Computed values

Within PBEsol, BN [F-43m] is found to have a harmonic average of the effective mass of holes over crystal directions of 0.518 mₑ.
Within LDA, wurtzite cadmium sulfide is found to have a harmonic average of the effective mass of holes over crystal directions of 0.294 mₑ. Experiment gives it a hole mass of 0.8 m_e (300 K).